DFT results

A Zn atom (bonded to 3 O; to 4 O without the defect; 1.69 Å from the defect) at an O vacancy (charge 0; the missing O was bonded to 1 In and 3 Zn; nearest metals In at 1.7 Å, Zn at 1.7 Å, Zn at 1.7 Å, Zn at 2.6 Å and Zn at 3.3 Å) in amorphous In-Zn oxide (In:Zn = 1:1) was studied in r²SCAN (remark: not checked against measurements; a learned potential made the glass; with the core hole its sign may differ), where its initial-state Zn 1s binding-energy shift (relative to its element's mean in the defect-free film) equals 0.53 eV and its initial-state Zn 1s binding-energy shift (relative to the same atom without the defect) equals 0.70 eV. the reaction (CH3)3CNH2* + O* → CH3C(CH2)(CH3)NH2* + OH* on W(110) was studied in r2SCAN+rVV10//rev-vdW-DF2 (remark: the same calculation in rev-vdW-DF2 missed its lab check), where its activation barrier from the separately adsorbed reactants equals 1.48 eV. Within HSE06-D3(BJ)//r2SCAN+rVV10, the reaction LaCl2* + F* → La vacancy + LaFCl2(g) at a top La atom (originally bonded to 9 F) on LaF3(0001) (1.33 nm² cell) (remark: not checked against measurements) is found to have a desorption energy of the etch product of 6.38 eV. The reaction O-[C3H9Si]* + RuCp2 → O-Ru(C5H5)* + [C3H9Si]C5H5 (RuCp2 = bis(cyclopentadienyl)ruthenium) at a full inhibitor layer of (dimethylamino)trimethylsilane (bound by SiMe3(NMe2) + H* → SiC3H9* + C2H7N; 2.8 per nm²), less one molecule per cell, on a-SiO$_2$ with a surface OH coverage of 4.1 per nm² (1.45 nm² slab cell, gas phase at 10 Pa) was studied in transition-state theory on rev-vdW-DF2//r2SCAN+rVV10 (remark: not checked against measurements; a higher saddle may lie on the way; an unconfirmed saddle; one patch of a glass that a learned potential made; the slab has a lower form; with estimated vibrations), where its log10 of the net rate per site in s⁻¹, ignoring competing reactions (150 °C) equals -40.6, its log10 of the net rate per site in s⁻¹, ignoring competing reactions (250 °C) equals -33.0 and its log10 of the net rate per site in s⁻¹, ignoring competing reactions (350 °C) equals -27.8. Within r²SCAN, Si hopping between interstitial positions in Ta$_4$N$_5$ in I4/m (remark: not checked against measurements) is found to have a migration barrier (in all three dimensions) of 4.37 eV and a solution energy at the highest saddle (against bulk Si) of 7.12 eV. Within r²SCAN, V_O near the interfaces of a Hf$_{0.5}$Zr$_{0.5}$O$_2$/SiO$_2$ bilayer on Si(001) (1.7 Å into the amorphous SiO2 from interface 3, the second interface of SiO2 with Hf0.5Zr0.5O2, at a site bonded to 2 Si) (remark: one site in one model; not converged with the cell's size; the same calculation in HSE06 missed its lab check) is found to have an effective correlation energy U (charge +1) of -1.85 eV. Pca2₁ HfO$_2$ with 25% Zr on the cation sites (fully relaxed, one Hf$_{24}$Zr$_8$O$_{64}$ special quasirandom structure (SQS), single-domain, x_1 along the long axis and x_3 along P, with P referenced to fluorite) was studied in r²SCAN (remark: not checked against measurements), where its elastic constant C44 equals 95 GPa, its elastic constant C55 equals 92 GPa and its elastic constant C66 equals 134 GPa. the EI fragmentation Sn(NH$_2$)$_4$ + e⁻ → [NH$_2$]⁺ + Sn(NH$_2$)$_3$ + 2e⁻ (gas phase) was studied in PBE0-D3(BJ)//ωB97X-D3(BJ) (remark: not checked against measurements), where its thermochemical threshold energy at 0 K equals 14.06 eV. Within rev-vdW-DF2 on r2SCAN+rVV10 geometries, the reaction Si-N + H2O → Si-OH + H-N of one molecule with one Si-N bond in Si$_2$N$_2$O with an amorphous structure (on average for 3 bonds taken as representative) (remark: barely checked against measurements; a learned potential made the glass; probably about 0.2 eV too low, to judge by coupled cluster on molecules; at some sites the attacked bond doesn't fully break) is found to have a transition-state energy (relative to the free gas and the empty glass) of 2.40 eV. Within rev-vdW-DF2, the reaction Co(CO)3(NO)* → Co(CO)3* + NO* on Co/Si-terminated CoSi(100) precovered with 6.8 Cl per nm² (surface cell area 1.17 nm²) (remark: this method missed its lab check on clean surfaces' barriers; the surface itself rearranges; the layer rearranges into a higher form than its reference, and a lower one may exist; the clean surface's value is doubtful) is found to have an energy of the transition state less that on the clean surface, both relative to the gas of 2.17 eV. Within HISS, a Rh atom occupying a Si lattice site (RhSi) in beta-Si$_3$N$_4$ (μ$_{tot}$(q = 0) = 1 μB, μ$_{tot}$(q = -1) = 2 μB) (remark: such values missed their lab check) is found to have a relaxation energy (charge 0, from the geometry of charge -1) of 0.76 eV, a Huang Rhys factor (charge 0, from the geometry of charge -1) of 13, an effective phonon energy (charge 0, along the 0/-1 configuration coordinate) of 51 meV, a relaxation energy (charge -1, from the geometry of charge 0) of 0.81 eV, a Huang Rhys factor (charge -1, from the geometry of charge 0) of 14 and an effective phonon energy (charge -1, along the 0/-1 configuration coordinate) of 50 meV. Within B2GP-PLYP-D3(BJ)//ωB97X-D3(BJ), gaseous SiCpCl3 (name: trichloro(cyclopentadienyl)silane) (remark: not checked against measurements) is found to have a vertical ionization energy of 8.81 eV, an adiabatic ionization energy of 8.45 eV, an adiabatic electron affinity of 0.37 eV and an anion vertical detachment energy of 2.48 eV. an O vacancy with added N near the interface of amorphous HfO2 on monolayer WSe2 (in the amorphous HfO$_2$, 2.0 Å away from interface 1) was studied in r2SCAN+rVV10 (remark: one site in one model; the defect moves or rebonds away from this site; includes a wider rearrangement of the stack; a lower structure may be missing; not checked against measurements), where its passivation reaction energy (negative if exothermic) exchanging atoms with N2 molecules (Fermi level at mid-gap of monolayer WSe2) equals -1.18 eV and its passivation reaction energy (negative if exothermic) from NH3, releasing 3/2 H2 (Fermi level at mid-gap of monolayer WSe2) equals -0.18 eV. Within LAK, L12 TaRh$_3$ (remark: not checked against measurements) is found to have a product ρλ of resistivity and mean free path (constant mean free path) of 10.2 ×10⁻¹⁶ Ω m². Within rev-vdW-DF2 with HSE06 band edges, Sb on In's site in ZnInGaO4 in R3m (with the pure elements as reservoirs) (remark: not checked against measurements) is found to have a formation energy with Fermi level in mid gap of -0.53 eV and a most stable charge with Fermi level in mid gap of 2 e. Within GGA-PBEsol, the band of the Si-H stretch of SiH bonded to three Si (3 modes per cell) at the reacting site after the step SiH2Cl2(g) → SiHCl2* + H* (at two bonded surface atoms (bare Si and bare Si)) on otherwise H-terminated Si(110) (cell area 1.3 nm²) (remark: not checked against measurements; the product may have lower forms) is found to have an infrared intensity (per cell, field normal to the surface) of 12 km/mol.